A surface O atom (bonded to 2 Si, and to Hf of the adsorbate; 0.5 Å below the adsorbate-free surface's top heavy atom) beside intact adsorbed HfCp2Cl2 on dehydrated amorphous SiO₂ surface exposing strained silicon atoms and bearing 1.4 free OH groups per square nanometer (areal coverage of 0.69 per square nanometer) was studied in r²SCAN+rVV10 (remark: one small patch, and a learned potential made the glass; the surface is metastable, as it has a lower form), where its shortest O–Si bond length equals 1.70 Å, its longest O–Si bond equals 1.92 Å and its oxygen–hafnium bond distance to the adsorbate equals 2.14 Å.